Computed values

Within DFT (PBEsol), a vanadium atom occupying a W lattice site in monoclinic tungsten diphosphide (space group No. 12) (dopant: V, 25%) is found to have a density of states within about 0.4 eV of the Fermi level of 0.361 states/eV per atom.

Pt substituting for Co in Fe2CoSn3 (space group Cmmm) (1 in 6) was studied in DFT (PBEsol), where its density of states within about 0.4 eV of the Fermi level equals 0.854 states/eV per atom, its spin polarisation near the Fermi level equals -40.50 %, its net spin moment of the cell equals 14.59 μB and its largest spin moment on one atom equals 1.555 μB.

Within LAK, neutral Co on the Zr site in cubic intermetallic ZrCo5 (space group No. 216) (simulation box of 24 atoms) is found to have a density of states within about 0.4 eV of the Fermi level of 0.962 states/eV per atom, a spin polarisation near the Fermi level of -60.09 %, a net spin moment of the cell of 36.18 μB and a largest spin moment on one atom of 2.110 μB.

tetragonal intermetallic WPt14Pd (space group No. 123) was studied in r²SCAN+SOC, where its density of states within about 0.4 eV of the Fermi level equals 1.089 states/eV per atom.

Within AM05, B2 ruthenium aluminide is found to have a density of states within about 0.4 eV of the Fermi level of 0.768 states/eV per atom.

orthorhombic V2MoSi (vanadium molybdenum silicide) (space group No. 40) was studied in r2SCAN meta-GGA, where its density of states within about 0.4 eV of the Fermi level equals 0.774 states/eV per atom.

Within rev-vdW-DF2, monoclinic NbSn2S6 (niobium tin sulfide) (space group No. 12) is found to have a density of states within about 0.4 eV of the Fermi level of 0.289 states/eV per atom.

Within r2SCAN meta-GGA, tetragonal LiRaAgAs2 (lithium radium silver arsenide) (space group No. 119) (remark: doubtful: the average over energy may be far from the value at the Fermi level itself, and can even change the other way) is found to have a density of states within about 0.4 eV of the Fermi level of 0.178 states/eV per atom.

Bi substituting for Pt in PtAg3 (space group Pm-3m) (1 in 8) was studied in r2SCAN meta-GGA, where its density of states within about 0.4 eV of the Fermi level equals 0.257 states/eV per atom.

Within HSE06 hybrid DFT, a neutral Ti vacancy (site 1 of 2) in Ti3WSi8 (space group C222) (24-atom cell) is found to have a density of states within about 0.4 eV of the Fermi level of 0.235 states/eV per atom.

Within DFT (PBEsol), neutral Sn on the Y site in hexagonal intermetallic YPd2Sn (space group No. 194) (simulation box of 32 atoms) is found to have a density of states within about 0.4 eV of the Fermi level of 0.449 states/eV per atom.

Neutral Co on the Si site in orthorhombic Fe2Co5Si (iron cobalt silicide) (space group No. 55) (simulation box of 32 atoms) was studied in HISS, where its density of states within about 0.4 eV of the Fermi level equals 0.246 states/eV per atom, its spin polarisation near the Fermi level equals -15.54 %, its net spin moment of the cell equals 60.47 μB and its largest spin moment on one atom equals 3.293 μB.

tetragonal Co4AlB (cobalt aluminum boride) (space group No. 97) was studied in PBEsol+SOC, where its density of states within about 0.4 eV of the Fermi level equals 1.173 states/eV per atom, its largest spin moment on one atom equals 1.056 μB and its largest orbital moment on one atom, in size equals 0.046 μB.

Within r2SCAN meta-GGA, a Co atom occupying a Ni lattice site (site 2 of 3) in tetragonal intermetallic Fe7PtNi6 (space group No. 123) (dopant: Co, 8.33%) is found to have a density of states within about 0.4 eV of the Fermi level of 0.654 states/eV per atom, a spin polarisation near the Fermi level of -58.45 %, a net spin moment of the cell of 49.51 μB and a largest spin moment on one atom of 2.946 μB.

Within HSEsol, a Cs atom occupying a Ba lattice site in monoclinic intermetallic BaCa2Mg (space group No. 12) (1 out of 8) is found to have a density of states within about 0.4 eV of the Fermi level of 0.912 states/eV per atom.

Hf2N (space group Pnnm) was studied in HSE12s, where its density of states within about 0.4 eV of the Fermi level equals 0.353 states/eV per atom.

Within r²SCAN+rVV10, cubic ScVF6 (scandium vanadium fluoride) (space group No. 225) (remark: doubtful: the cells may be in different spin or electronic states, so their differences needn't come from the stated change) is found to have a density of states within about 0.4 eV of the Fermi level of 0.500 states/eV per atom.

Within r²SCAN+SOC, Ga substituting for Al in Rh2CuAl (space group P4/mmm) (1 in 8) is found to have a density of states within about 0.4 eV of the Fermi level of 0.811 states/eV per atom.

Within HSE06 hybrid DFT, the neutral H interstitial in monoclinic NbWMo2Se8 (niobium tungsten molybdenum selenide) (space group No. 8) (simulation box of 24 atoms) is found to have a density of states within about 0.4 eV of the Fermi level of 0.240 states/eV per atom.

Within HSE06 hybrid DFT, a Bi atom occupying a Nb lattice site (site 1 of 2) in trigonal TaNb2N3 (tantalum niobium nitride) (space group No. 164) (1 out of 16) is found to have a density of states within about 0.4 eV of the Fermi level of 0.155 states/eV per atom.

An In atom occupying a Ge lattice site in tetragonal Mg2Co2Ge (magnesium cobalt germanide) (space group No. 127) (dopant: In, 25%) was studied in DFT-LDA, where its density of states within about 0.4 eV of the Fermi level equals 0.647 states/eV per atom, its net spin moment of the cell equals 0.005 μB and its largest spin moment on one atom equals 0.001 μB.

β-molybdenum diboride (space group No. 166) was studied in mBEEF, where its density of states within about 0.4 eV of the Fermi level equals 0.286 states/eV per atom.

orthorhombic intermetallic Mg3Hf2ZrNi3 (space group No. 38) was studied in MVS, where its density of states within about 0.4 eV of the Fermi level equals 0.750 states/eV per atom.

tetragonal BaPdSnSi2 (barium palladium tin silicide) (space group No. 107) was studied in WC, where its density of states within about 0.4 eV of the Fermi level equals 0.344 states/eV per atom.

tetragonal intermetallic MgPt2In (space group No. 139) was studied in DFT (PBEsol), where its density of states within about 0.4 eV of the Fermi level equals 0.280 states/eV per atom.

Within HSE12s, a vanadium atom occupying a Sn lattice site (site 1 of 4) in trigonal Sn4S3SeTe4 (space group No. 156) (1 out of 12) is found to have a density of states within about 0.4 eV of the Fermi level of 0.223 states/eV per atom.

Within r2SCAN meta-GGA, orthorhombic intermetallic Fe2CoNi5 (space group No. 55) is found to have a density of states within about 0.4 eV of the Fermi level of 0.536 states/eV per atom, a spin polarisation near the Fermi level of -49.59 % and a largest spin moment on one atom of 3.133 μB.

An Ir atom occupying a Co lattice site (site 1 of 2) in rhombohedral Ca3Co2O6 (calcium cobalt oxide) (space group No. 167) (1 out of 8) was studied in DFT (PBEsol), where its density of states within about 0.4 eV of the Fermi level equals 0.435 states/eV per atom, its spin polarisation near the Fermi level equals -58.99 %, its net spin moment of the cell equals 12 μB and its largest spin moment on one atom equals 2.684 μB.

Within r²SCAN+SOC, a neutral In-site vacancy in monoclinic Sr2InAs2 (strontium indium arsenide) (space group No. 9) (simulation box of 30 atoms) is found to have a density of states within about 0.4 eV of the Fermi level of 0.169 states/eV per atom.

Within HSE06 hybrid DFT, Sc5Co2As (space group Fmmm) is found to have a density of states within about 0.4 eV of the Fermi level of 0.670 states/eV per atom.

A Ru atom occupying an Os lattice site in cubic BaOsO3 (barium osmium oxide) (space group No. 221) (1 out of 7) was studied in DFT (PBEsol), where its density of states within about 0.4 eV of the Fermi level equals 0.655 states/eV per atom, its spin polarisation near the Fermi level equals -0.23 %, its net spin moment of the cell equals 3.406 μB and its largest spin moment on one atom equals 0.264 μB.

Neutral Hf on the Al site in hexagonal Hf3AlN2 (hafnium aluminum nitride) (space group No. 194) (simulation box of 48 atoms) was studied in r2SCAN meta-GGA, where its density of states within about 0.4 eV of the Fermi level equals 0.297 states/eV per atom.